BaAg2Sn3 [P6/mmm], neutral V_Ba center, relative to the pure elements, supercell of 36 atoms; r²SCAN+SOC (remark: doubtful); formation energy E_f 2.74 eV